formula & system & method & remark & vibrational zero-point term in the energy of co-adsorption of both unreacted molecules [eV] \\
\hline
(101) surface of α-cristobalite SiO$_2$ with a single-silanol density of 4.9 nm⁻² & etch step (*CH2)SiF3 + HF(g) + NH3(g) → *CH3 + NH3(g) + SiF4(g) (HF breaking the last Si-C back bond, with NH3 as the proton's relay), periodic slab with a lateral area of 1.63 nm² & r2SCAN+rVV10 & a proton is already shared or passed in the adsorbed state & 0.20 \\